Computed values

CHGNet 0.3.0 (machine-learned potential) gives Ga<sub>2</sub>S<sub>3</sub> in R-3c, #167 ((0001) biaxial strain, ε = +2.4%) a lowest zone-center optical phonon frequency (negative if imaginary) of 17.90 cm^-1.

WC predicts that KBeSb in P63mc (remark: doubtful: it includes the strain energy of another functional's geometry) has a heat of formation of -0.14 eV atom⁻¹.

GGA-PBE gives Au<sub>3</sub>Co<sub>3</sub>Sn<sub>2</sub> in Pmm2, #25 a magnetic moment per atom of 0.52 μ_B/atom.

LDA predicts that Sn3Ge3Si6N16 in P1 (-2.25% biaxial strain in the (010) plane) has a theoretical smallest direct gap of 2.776 eV.

MACE-MPA-0 (machine-learned potential) gives KLaSn2O6 in P4/mmm a V/N of 13.8 Å^3/atom.

optB88-vdW gives ZnTe5 in Pmna (on the lattice of CdTe5) (remark: doubtful) an electronic DOS in a window of about ±0.4 eV centered on the Fermi energy of 0.545 states/eV per atom.

PET-OMat-S (machine-learned potential) gives Al<sub>3</sub>As<sub>4</sub>In<sub>3</sub>P<sub>2</sub> in Cm, #8 ((010) biaxial strain, ε = +1.6%) an E<sub>strain</sub> of 4.906 meV/atom and a direction-averaged in-plane stress σ<sub>ip</sub> (positive for tension) of 1.919 GPa.

optB88-vdW gives MoO<sub>4</sub>W in P-6m2, #187 ((0001) biaxial strain, ε = -3%) a V/N of 10.9 Å^3/atom.

LDA predicts that Ge<sub>2</sub>Hf<sub>3</sub>N<sub>8</sub>Si in Pm, #6 has a theoretical E<sub>g</sub> of 2.09 eV.

SCAN gives HfVP2 in Imm2 a magnetic moment per atom of 0.24 μ_B/atom.

SCAN predicts that NbMoAs4 in Cm (-1.2% uniaxial strain along [010]) has an electronic DOS in a window of about ±0.2 eV centered on the Fermi energy of 0.453 states/eV per atom.

SevenNet-l3i5 (machine-learned potential) predicts that Sn2SiGe3 in P3m1 (remark: without LO-TO splitting) has a top zone-centre optical mode of 317 cm^-1.

RPBE gives AlLa<sub>2</sub>NiO<sub>6</sub> in C2/m, #12 a largest single-site spin moment (m<sub>max</sub>) of 0.797 μ_B.

GGA-PBEsol predicts that HfO<sub>6</sub>Sr<sub>2</sub>Ti in I4/m, #87 (remark: doubtful) has an electron effective mass of 0.77 m_0.

SevenNet-l3i5 (machine-learned potential) predicts that BiLaO<sub>6</sub>Ti<sub>2</sub> in P4/mmm, #123 has a Hill-averaged shear modulus G<sub>H</sub> of 42.55 GPa, a VRH Young's modulus of 117.1 GPa, a stiffness matrix element C11 of 279.3 GPa, a stiffness matrix element C12 of 111.7 GPa, a stiffness matrix element C13 of 103.5 GPa and a stiffness matrix element C33 of 232.3 GPa.

GGA-PBEsol predicts that AlCNa<sub>3</sub>Se in Ima2, #46 (biaxially strained by +2% in the (001) plane, cell otherwise fixed) has an electron effective mass of 0.16 m_0.

GGA-PBE predicts that Mo<sub>5</sub>Nb<sub>2</sub>Ti in Cm, #8 ((001) biaxial strain, ε = -1.6%) has a theoretical E<sub>g</sub> of 0.00 eV.

PW91 gives Ge<sub>2</sub>NbSi<sub>2</sub>Ti<sub>3</sub> in Pmmm, #47 (under +2.25% shear between [001] and [010]) an electronic DOS in a window of about ±0.2 eV centered on the Fermi energy of 0.605 states/eV per atom.

GGA-PBE gives Cd2Mg2S3Te in P3m1 (remark: without LO-TO splitting) a top zone-centre optical mode of 350 cm^-1.

SevenNet-0 (machine-learned potential) gives W3Mo2Si10 in C2/m a lowest zone-center optical phonon frequency (negative if imaginary) of 66.28 cm^-1.

WC predicts that NbSi<sub>4</sub>TiZr<sub>2</sub> in Pmmm, #47 has an electronic DOS in a window of about ±0.2 eV centered on the Fermi energy of 0.500 states/eV per atom.

GGA-PBEsol predicts that O<sub>4</sub>SiSn in P2, #3 (uniaxial strain ∥ [010]: -0.75%) (remark: doubtful) has a hole effective mass m<sub>h</sub>* harmonically averaged over directions of 5.091 m_0.

GGA-PBEsol gives GaO<sub>4</sub>P in I-4, #82 (uniaxial strain ∥ [110]: +2.4%) an electron effective mass of 0.56 m_0.

GGA-PBEsol gives CoFe<sub>2</sub>Pd in Cmmm, #65 ((010) biaxial strain, ε = +1%) a lattice parameter a of 5.583 angstrom, a lattice constant b of 12.74 angstrom, a c-axis lattice parameter of 2.728 angstrom, a density ρ of 9.485 g cm⁻³, an average nearest-neighbour interatomic distance of 2.427 angstrom and a shortest Fe–neighbor distance in the first coordination shell of 2.260 angstrom.